Relaxed structures from a DFT study of Ni at the Σ17 (410)[001] symmetric tilt grain boundary in fcc Cu

They can include metastable forms and reference structures, such as a clean host or a free molecule. Learned potentials proposed many of the starting structures, and made any amorphous part.

A bicrystal and its third vector (Cu161Ni), relaxed in r2SCAN:
162
Lattice="5.3635 -7.3714 0.0005 5.3635 7.3714 -0.0005 0 -0.0017 23.9677" pbc="T T T"
Cu 1.792 -2.364 0.002
Cu 5.368 -2.364 0.001
Cu 8.944 -2.363 0.001
Cu 3.579 -0.56 0
Cu 7.156 -0.559 0.001
Cu 5.369 6.811 0
Cu 5.369 -5.789 1.153
Cu 3.579 1.582 1.152
Cu 7.156 1.583 1.153
Cu 1.792 -0.203 1.535
Cu 5.367 -0.204 1.534
Cu 8.945 -0.204 1.534
Cu 3.581 -2.043 1.856
Cu 7.156 -2.043 1.855
Cu 5.368 5.328 1.856
Cu 5.368 -3.657 2.2
Cu 3.58 3.714 2.199
Cu 7.156 3.714 2.201
Cu 1.792 2.009 2.743
Cu 5.368 2.008 2.742
Cu 8.944 2.009 2.742
Cu 5.368 -7.175 3.212
Cu 3.58 0.196 3.211
Cu 7.156 0.195 3.209
Cu 1.792 -1.548 3.623
Cu 5.368 -1.548 3.622
Cu 8.944 -1.548 3.622
Cu 3.581 -3.249 4.034
Cu 7.156 -3.249 4.033
Cu 5.368 4.122 4.033
Cu 5.368 -4.965 4.448
Cu 3.581 2.406 4.447
Cu 7.156 2.405 4.448
Cu 1.792 0.654 4.907
Cu 5.37 0.652 4.906
Cu 8.942 0.652 4.906
Cu 3.582 -1.096 5.366
Cu 7.156 -1.096 5.361
Cu 5.367 6.276 5.365
Cu 5.369 -2.822 5.792
Cu 3.579 4.549 5.792
Cu 7.156 4.549 5.79
Cu 3.58 -4.545 6.198
Cu 7.156 -4.541 6.2
Cu 5.368 2.827 6.197
Cu 5.368 -6.272 6.622
Cu 3.581 1.1 6.622
Cu 7.156 1.094 6.629
Cu 1.793 -0.649 7.082
Cu 5.375 -0.647 7.084
Cu 8.937 -0.646 7.084
Cu 3.582 -2.402 7.541
Cu 7.156 -2.39 7.543
Cu 5.367 4.969 7.54
Cu 5.368 -4.121 7.955
Cu 3.58 3.25 7.955
Cu 7.156 3.253 7.95
Cu 5.377 1.542 8.361
Cu 8.935 1.542 8.361
Cu 1.793 1.551 8.365
Cu 3.58 -0.192 8.773
Ni 7.156 -0.195 8.771
Cu 5.369 7.179 8.772
Cu 1.792 -2.009 9.246
Cu 5.378 -1.997 9.233
Cu 8.934 -1.997 9.232
Cu 3.581 -3.715 9.781
Cu 7.156 -3.713 9.79
Cu 5.367 3.656 9.78
Cu 5.368 -5.33 10.127
Cu 3.581 2.041 10.127
Cu 7.156 2.03 10.116
Cu 5.377 0.204 10.436
Cu 8.935 0.204 10.436
Cu 1.793 0.198 10.451
Cu 3.592 -1.584 10.824
Cu 7.156 -1.571 10.818
Cu 5.357 5.787 10.823
Cu 5.361 -6.819 11.977
Cu 5.375 -3.164 11.985
Cu 3.587 0.553 11.977
Cu 7.156 0.56 11.981
Cu 1.793 2.354 11.979
Cu 5.369 2.362 11.978
Cu 8.943 2.362 11.978
Cu 3.574 4.208 11.986
Cu 7.156 4.208 11.958
Cu 3.576 -1.586 13.133
Cu 7.156 -1.585 13.131
Cu 5.373 5.786 13.132
Cu 1.792 0.201 13.509
Cu 5.369 0.201 13.515
Cu 8.943 0.201 13.515
Cu 5.367 -5.334 13.834
Cu 3.581 2.037 13.833
Cu 7.156 2.041 13.835
Cu 3.581 -3.718 14.178
Cu 7.156 -3.718 14.174
Cu 5.367 3.654 14.178
Cu 1.793 -2.011 14.723
Cu 5.367 -2.011 14.718
Cu 8.945 -2.012 14.718
Cu 3.58 -0.198 15.191
Cu 7.156 -0.198 15.19
Cu 5.369 7.173 15.19
Cu 1.792 1.545 15.598
Cu 5.367 1.546 15.601
Cu 8.944 1.546 15.601
Cu 5.369 -4.125 16.01
Cu 3.579 3.246 16.009
Cu 7.156 3.246 16.011
Cu 3.581 -2.409 16.426
Cu 7.156 -2.408 16.423
Cu 5.367 4.962 16.425
Cu 1.792 -0.656 16.886
Cu 5.368 -0.656 16.884
Cu 8.944 -0.656 16.884
Cu 5.369 -6.277 17.344
Cu 3.58 1.094 17.343
Cu 7.156 1.094 17.343
Cu 3.581 -4.55 17.77
Cu 7.156 -4.551 17.77
Cu 5.368 2.821 17.77
Cu 5.369 -2.83 18.176
Cu 3.579 4.541 18.175
Cu 7.156 4.541 18.175
Cu 3.581 -1.104 18.602
Cu 7.156 -1.103 18.602
Cu 5.368 6.268 18.601
Cu 1.792 0.646 19.061
Cu 5.368 0.646 19.06
Cu 8.944 0.646 19.06
Cu 5.368 -4.972 19.521
Cu 3.58 2.4 19.521
Cu 7.156 2.4 19.52
Cu 3.581 -3.255 19.935
Cu 7.156 -3.255 19.935
Cu 5.368 4.116 19.934
Cu 1.792 -1.555 20.345
Cu 5.368 -1.555 20.346
Cu 8.944 -1.555 20.346
Cu 5.368 -7.183 20.755
Cu 3.581 0.188 20.754
Cu 7.156 0.189 20.755
Cu 1.792 2.003 21.224
Cu 5.368 2.002 21.224
Cu 8.944 2.002 21.224
Cu 5.368 -3.663 21.77
Cu 3.58 3.709 21.769
Cu 7.156 3.709 21.769
Cu 3.58 -2.048 22.113
Cu 7.156 -2.048 22.113
Cu 5.368 5.323 22.112
Cu 1.792 -0.211 22.431
Cu 5.368 -0.21 22.433
Cu 8.944 -0.21 22.434
Cu 5.369 -5.797 22.812
Cu 3.58 1.574 22.811
Cu 7.156 1.575 22.812
Cu 3.581 -4.216 23.957
Cu 7.156 -4.215 23.958
Cu 5.368 3.156 23.958

A bicrystal and its third vector (Cu53Ni), relaxed in r2SCAN:
54
Lattice="3.5757 0 0 -1.7878 7.3714 -0.0011 -0.0002 -0.0035 23.9403" pbc="T T T"
Cu 0.002 5.012 0.006
Cu 1.79 6.819 0.004
Cu 0.002 1.595 1.153
Cu 0.002 7.18 1.537
Cu 1.79 5.339 1.86
Cu 0.002 3.724 2.206
Cu 1.79 2.021 2.745
Cu 0.002 0.211 3.214
Cu 0.002 5.834 3.624
Cu 1.79 4.135 4.039
Cu 0.002 2.418 4.454
Cu 1.79 0.663 4.91
Cu 1.79 6.287 5.365
Cu 0.003 4.56 5.795
Cu 1.791 2.837 6.203
Cu 0.003 1.099 6.631
Cu 0.003 6.734 7.088
Cu 1.791 4.987 7.543
Cu 0.003 3.253 7.951
Cu 1.791 1.536 8.358
Ni 1.792 7.179 8.763
Cu 0.003 5.381 9.22
Cu 1.791 3.653 9.774
Cu 0.003 2.023 10.105
Cu 1.791 0.194 10.417
Cu 1.791 5.794 10.796
Cu 0.002 4.199 11.947
Cu 0.003 0.545 11.96
Cu 1.79 2.351 11.961
Cu 1.79 5.773 13.109
Cu 1.79 0.19 13.496
Cu 0.002 2.025 13.816
Cu 1.79 3.643 14.158
Cu 0.002 5.35 14.696
Cu 1.79 7.161 15.17
Cu 1.79 1.535 15.581
Cu 0.002 3.237 15.988
Cu 1.79 4.952 16.402
Cu 0.002 6.706 16.863
Cu 0.002 1.087 17.321
Cu 1.79 2.815 17.746
Cu 0.002 4.537 18.154
Cu 1.79 6.265 18.58
Cu 1.79 0.644 19.036
Cu 0.002 2.4 19.498
Cu 1.79 4.117 19.912
Cu 0.002 5.816 20.322
Cu 0.002 0.189 20.73
Cu 1.79 2.002 21.2
Cu 0.002 3.709 21.746
Cu 1.79 5.325 22.09
Cu 0.002 7.161 22.408
Cu 0.002 1.574 22.786
Cu 1.789 3.157 23.918
